First-principles data

cubic Ga1 Sn1 Zn4 in F-43m by r²SCAN => Bader partial charge averaged over Zn sites 0.00 e, Bader partial charge averaged over Ga sites -0.03 e, Bader partial charge averaged over Sn sites 0.04 e